Calculated properties

crystal  case  functional  remark  log10(k∞/cm³ molecule⁻¹ s⁻¹) at 100 °C  log10(k∞/cm³ molecule⁻¹ s⁻¹) at 200 °C  log10(k∞/cm³ molecule⁻¹ s⁻¹) at 300 °C  log10(k∞/cm³ molecule⁻¹ s⁻¹) at 400 °C
protonolysis reaction AlH(C2H5)2(g) + H2(g) → AlH2(C2H5)(g) + C2H6(g)  -  transition-state theory with Eckart tunneling on ωB97M-V//ωB97X-D3(BJ)  this method missed its lab check on rates  -26.7  -23.8  -21.8  -20.4
the gas-phase protolysis Pt(MeCp)(CH3)Cl2 + HCl → Pt(MeCp)Cl3 + CH4  -  transition-state theory with Eckart tunneling on PBE0-D3(BJ)//ωB97X-D3(BJ)  the same calculation in ωB97M-V missed its lab check on rates  -35.1  -30.6  -27.6  -25.5
protonolysis reaction W(CH3)6(g) + HBr(g) → W(CH3)5Br(g) + CH4(g)  -  transition-state theory with Eckart tunneling on r2SCAN-D4//ωB97X-D3(BJ)  the same calculation in ωB97M-V missed its lab check on rates  -18.6  -17.6  -17.0  -16.5
gas-phase reaction HfCp2Cl2 + cyclo[OSiH2OSiH2OSiH2] → Hf(OSiH2OSiH2OSiH2(cyclo[CHCHCHCHCH]))CpCl2  second reactant: a molecular model of a siloxane ring of three Si; surface modeled: silica  transition-state theory with Eckart tunneling on ωB97M-V//ωB97X-D3(BJ)  not checked against measurements; another of the model's groups binds in the highest saddle, which may lie too low  -37.8  -33.2  -30.2  -28.0
the gas-phase protolysis Ni(CH2CHCH2)2 + HI → Ni(CH2CHCH2)I + CH3CHCH2  -  transition-state theory with Eckart tunneling on PW6B95-D3(BJ)//ωB97X-D3(BJ)  the same calculation in ωB97M-V missed its lab check on rates  -15.3  -14.8  -14.5  -14.2
insertion Si(CH3)4(g) + SiF2(g) → CH3Si(CH3)2SiF2CH3(g)  -  transition-state theory with Eckart tunneling on CCSD(T)//ωB97X-D3(BJ)  the same calculation in ωB97M-V missed its lab check on rates; may be far slower at low pressure  -34.7  -30.5  -27.7  -25.7
protonolysis reaction Hf(CH3O)3I(g) + HI(g) → Hf(CH3O)2I2(g) + CH3OH(g)  -  transition-state theory with Eckart tunneling on PW6B95-D3(BJ)//ωB97X-D3(BJ)  the same calculation in ωB97M-V missed its lab check on rates  -14.3  -14.2  -14.1  -14.0
protonolysis reaction InF3(g) + CH3SH(g) → In(CH3S)F2(g) + HF(g)  -  transition-state theory with Eckart tunneling on r2SCAN-D4//ωB97X-D3(BJ)  the same calculation in ωB97M-V missed its lab check on rates; in ωB97M-V at 300 °C it's limited by collisions, so only an upper bound; overstated, as the saddle lies below the reactants  -9.4  -9.4  -9.4  -9.3
protonolysis reaction WCl6(g) + CH3SH(g) → W(CH3S)Cl5(g) + HCl(g)  -  transition-state theory with Eckart tunneling on r2SCAN-D4//ωB97X-D3(BJ) (ωB97X-V for some structures)  the same calculation in ωB97M-V missed its lab check on rates  -25.6  -23.1  -21.5  -20.3
gas-phase ligand exchange NbH3Cp2 + Zn(C2H5)2 → NbH2(C2H5)Cp2 + ZnH(C2H5)  -  transition-state theory with Eckart tunneling on PBE0-D3(BJ)//ωB97X-D3(BJ)  not checked against measurements  -33.5  -29.7  -27.2  -25.4
gas-phase ligand exchange Ir(hfac)(CO)2 + BH3 → IrH(CO)2 + BH2OC(CF3)(CHC(CF3)(O))  hfac: hexafluoroacetylacetonate  transition-state theory with Eckart tunneling on ωB97M-V//ωB97X-D3(BJ)  not checked against measurements; overstated, as the saddle lies below the reactants  -13.9  -13.7  -13.6  -13.5
abstraction reaction Ti(CH3)Cl3 + NH2 → Ti(CH2)Cl3 + NH3 in the gas phase  -  transition-state theory with Eckart tunneling on r2SCAN-D4//ωB97X-D3(BJ)  not checked against measurements  -13.0  -13.0  -12.9  -12.9